Calculated properties

| crystal | space group | system | method | remark | result |
|---|---|---|---|---|---|
| Ca3CuN2O | P4/mmm, tetragonal | (110) surface plane, thickness t = 4.9 Å | r²SCAN+rVV10 | - | density of states N(E) averaged over approximately EF ± 0.2 eV 0.739 states/eV per atom |
| AgBaPdZn | R3m, rhombohedral | (11-20) surface plane, thickness t = 11.2 Å | OFR2 | - | density of states N(E) averaged over approximately EF ± 0.2 eV 0.469 states/eV per atom |
| FeRhTi4 | P4/mmm, tetragonal | (110) surface plane, thickness t = 4.2 Å | r²SCAN+rVV10 | doubtful | density of states N(E) averaged over approximately EF ± 0.2 eV 1.264 states/eV per atom |
| ordered Hf0.25Zr0.75N | P4/mmm, tetragonal | (110) surface plane, thickness t = 9.1 Å | DFT (PBEsol) | - | density of states N(E) averaged over approximately EF ± 0.2 eV 0.427 states/eV per atom |
| Sc3ZnGa3Ge2 | P-62m | (10-10) surface, 5.9 Å film | HSE06 hybrid DFT | - | density of states N(E) averaged over approximately EF ± 0.2 eV 0.262 states/eV per atom |
| AlInSc | - | thin film exposing the (11-20) face, t ≈ 14 Å, outermost Al atoms replaced with Mg | N12 | - | density of states N(E) averaged over approximately EF ± 0.2 eV 0.646 states/eV per atom |
| Pd2Ta | I4/mmm, tetragonal | (001) surface plane, thickness t = 4.2 Å | DFT (PBEsol) | - | density of states N(E) averaged over approximately EF ± 0.2 eV 1.373 states/eV per atom |
| CuMnSe3Sr | P21/m, monoclinic | (010) surface plane, thickness t = 7.8 Å | HSE06 hybrid DFT | - | density of states N(E) averaged over approximately EF ± 0.2 eV 0.159 states/eV per atom; spin polarisation of the electronic states near the Fermi level 100 %; largest single-site spin moment (m_max) 4.075 μ_B |